PET-MAD (a learned potential) predicts that As hopping along Si²⁺-O-Si⁴⁺ at a rough Si(001)/SiO2 interface (across 27: Si-O-Si 160°) has an E_final − E_initial for the jump of 0.279 eV and a migration barrier Em of 0.833 eV.
PET-MAD (a learned potential) gives C diffusion via CH2–Si⁴⁺–CH2 (CH2 on O sites) around site 29 in Si(110)/SiO2 interface model D (∠Si–O–Si = 158° and 144°) an E_final − E_initial for the jump of -0.178 eV and a migration barrier Em of 3.09 eV.
PET-MAD (a learned potential, repeats: 2x2x1) predicts that Li hopping along O-Si⁴⁺-N(for O) in amorphous SiO2, model E (around 20: Si-O-Si 120° and 127°) has an E_final − E_initial for the jump of -0.497 eV and a migration barrier Em of 1.40 eV.
PET-MAD (a learned potential) predicts that the O–Si(IV)–O migration pathway of sulfur at the interface between Si(001) and SiO2 (structure B strained by -1.5%, around site 6, Si–O–Si bridges of 128° and 131°) has an E_final − E_initial for the jump of -0.763 eV and a migration barrier Em of 0.5 eV.
PET-MAD (a learned potential) gives an elementary oxygen diffusion step along O–Si(IV)–O around site 59 (130° and 129° Si–O–Si linkages) in amorphous SiO2 sample G strained by +5.0% an E_final − E_initial for the jump of -0.137 eV and a migration barrier Em of 1.76 eV.
HSE06 (CP2K, on relaxed structures) predicts that the C diffusion step along O-Si⁴⁺-O in a-SiO2 (model A, site 79, θ(Si-O-Si) = 137°, 138°) has an E_final − E_initial for the jump of 0.00689 eV and a migration barrier Em of 2.53 eV.
PET-MAD (a learned potential) predicts that Sb hopping along Si⁴⁺-O-Si⁴⁺ in amorphous SiO2, model C (across 20: Si-O-Si 131°) has an E_final − E_initial for the jump of 1.07 eV and a migration barrier Em of 1.42 eV.
PET-MAD (a learned potential) gives O hopping along Si⁰-Ge(for Si¹⁺)-SiH2(for O) at a Si(111)/SiO2 interface, model E (entry 20: Si-Si 2.30 Å, Si-O-Si 127°) an E_final − E_initial for the jump of 0.910 eV and a migration barrier Em of 1.28 eV.